According to PET-OMat-S (machine-learned potential), Gd3Pd2Rh4In3 (Imm2) (remark: doubtful: the cell and its end members may not have kept one structure) has a formation energy referenced to the Fm-3m phases of GdPd<sub>2</sub>In and GdRh<sub>2</sub>In of 16.98 meV per atom.